Q: What does r2SCAN+rVV10 on rescaled PBEsol geometries give for the solute Co on the (0001) surface of Ru in P63/mmc (unreconstructed, with the A step (close-packed, with a square microfacet), on the vicinal (01-19) surface with terraces 10.5 Å wide on average, between A and B steps in turn, one Co per 8.1 Å of step, with Co attached to the step as an adatom) (remark: this functional magnetizes the slab; a lower electronic state may be missing)?
A: The magnetic moment of Co is 2.0 μB.